Simulation summary

compound  symmetry  functional  result
Li2Au3Sn  P-3m1  r2SCAN meta-GGA  electron-phonon resistivity at 300 K 17.4 μΩ cm
tetragonal LiCoSi4  I4/mcm, #140  r2SCAN meta-GGA  average volume per atom 12.6 Å^3/atom